Computed values

formula, space group, case, functional, remark, result
monoclinic NbVSn₂S₆Se₂, No. 8, -, hybrid DFT (HSE06), -, theoretical band gap Eg 0.57 eV
tetragonal MgY₂ScC, No. 123, "neutral antisite Mg on the Sc sublattice (Mg_Sc), relative to the pure elements, supercell of 40 atoms", PET-OMAD-S (machine-learned potential), -, E_form 0.77 eV
monoclinic HfZr₂TiS₂O₆, No. 5, -, DFT (r2SCAN), -, formation enthalpy -2.93 eV atom⁻¹
tetragonal Zr₃RuRh₂, No. 123, -, OFR2, -, N(E) within ~0.4 eV of EF 0.802 states/eV per atom
K2BC3N3, Fdd2, "S substituting for N (4-fold site), 1 in 12", hybrid DFT (HSE06), -, theoretical widest DOS gap near the Fermi level EF 2.444 eV; theoretical energy separation between the highest filled and lowest empty states 2.444 eV; cell spin magnetic moment 1 Bohr magnetons; largest local spin magnetic moment μ_spin 0.316 Bohr magnetons
hexagonal Na₃Ba₃As₂Bi, No. 189, "(101̄0) surface, slab thickness = 21.2 Å", optPBE-vdW, -, ionization potential (IP) 2.49 eV
wolframite-type indium vanadate, No. 13, "Ga substituting for vanadium (Ga_V), substituted fraction x = 1/4", DFT (r2SCAN), doubtful, theoretical widest DOS gap near the Fermi level EF 1.562 eV
Ba6Ga5N, R-3c, "Cd substituting for Ga (4-fold site), 1 in 10", DFT (r2SCAN), -, substitution energy E_sub 0.62 eV
tetragonal Ba₂Ti₅O₉, No. 123, "neutral vacancy on the Ti sublattice (V_Ti) (6-fold site), cell size N_atoms = 32", hybrid DFT (HSE06), -, N(E) within ~0.4 eV of EF 0.175 states/eV per atom
monoclinic Zr₂Ti₂C₃, No. 12, "(010) surface, slab thickness = 6.5 Å", vdW-DF3-opt1, -, N(E) within ~0.2 eV of EF 0.706 states/eV per atom
tetragonal La₂Y₂Al₃Ga, No. 115, -, hybrid DFT (HSE06), -, theoretical band gap Eg 0.00 eV
Sn6Ge5Si5, P3m1, "In substituting for Ge (site 1 of 5), 1 in 15", hybrid DFT (HSE06), -, theoretical energy separation between the highest filled and lowest empty states 0.000 eV
monoclinic TaGaOCl₄, No. 5, "two-dimensional (2D) nanosheet, 3-layer", HISS+SOC, -, electron band mass 0.73 m_0
rhombohedral GeI₂ (germanium diiodide), No. 166, "two-dimensional (2D) nanosheet, 3-layer", DFT (r2SCAN), -, hole effective mass (harmonic mean over directions) 1.275 m_0
CrZrTaC3, Imm2, "(010) surface, 8.9 Å film", HSEsol, -, theoretical band gap Eg 0.00 eV
Nb8Au, I4/mmm, "(100) surface, 9.7 Å film", DFT (r2SCAN), -, ⟨dNN⟩ 2.752 Å; geometric slab thickness excluding atomic radii 8.136 Å; minimum distance between any two atoms 2.638 Å
VPd2Au, R3m, -, DFT (r2SCAN), -, N(E) within ~0.2 eV of EF 0.894 states/eV per atom; mean magnitude of the group velocity on the Fermi surface 4.139 10⁵ m/s
MoSi₂ (molybdenum disilicide), -, "(001)-oriented film, ~8 Å thick, outermost Si replaced by As", DFT (PBEsol), -, work function 4.74 eV
β-dichromium nitride, -, "Ti substituting for Cr (Ti_Cr), substituted fraction x = 1/18", DFT (r2SCAN), -, N(E) within ~0.4 eV of EF 0.998 states/eV per atom
CsCl-type PdIn, -, -, DFT (r2SCAN), -, N(E) within ~0.4 eV of EF 0.310 states/eV per atom
monoclinic Ba₂CaCdTi₂Se₈, No. 6, -, DFT (LDA), -, hole effective mass (harmonic mean over directions) 1.041 m_0
Si4CGe3, Pmm2, "P substituting for Si (site 8 of 8), 6.25% P", DFT (r2SCAN), -, N(E) within ~0.4 eV of EF 0.115 states/eV per atom
hexagonal MgTi₂C, No. 194, -, vdW-DF3-opt2, doubtful: it includes the strain energy of another functional's geometry, formation enthalpy -0.52 eV atom⁻¹
hexagonal YCo₃Ga₂, No. 191, "neutral vacancy on the Y sublattice (V_Y) (18-fold site), relative to the pure elements, supercell of 36 atoms", DFT (r2SCAN), doubtful, E_form 4.00 eV
orthorhombic Cs₂AuAs, No. 63, -, DFT (LDA), -, hole effective mass (harmonic mean over directions) 0.893 m_0
tetragonal NbRh₅Si, No. 123, "neutral interstitial N atom (Nᵢ), relative to the pure elements, supercell of 28 atoms", PET-OMat-S (machine-learned potential), -, E_form 0.37 eV
orthorhombic Hf₂Cu₃Ga, No. 69, "neutral vacancy on the Hf sublattice (V_Hf) (next to 8 Cu, 4 Ga and 2 Hf), cell size N_atoms = 36", DFT (r2SCAN), -, N(E) within ~0.4 eV of EF 0.622 states/eV per atom
rhombohedral BaNiGe₂, No. 166, -, DFT (PBEsol), -, cell volume per atom 21.4 A^3/atom
trigonal Ga₃N₂P, No. 156, "(112̄0) surface, slab thickness = 8.5 Å", DFT (LDA), -, ionization potential (IP) 5.14 eV
hexagonal La₂Rh₃Zn, No. 194, "(101̄0) surface, slab thickness = 14.5 Å", PET-OMat-S (machine-learned potential), -, surface energy γ 1.07 J m⁻²
orthorhombic Rh₂Sn, No. 62, -, BEEF-vdW, -, theoretical band gap Eg 0.00 eV
Ca2Pd4InSn, P-3m1, "(10-10) surface, 11.8 Å film", DFT (r2SCAN), -, N(E) within ~0.2 eV of EF 0.496 states/eV per atom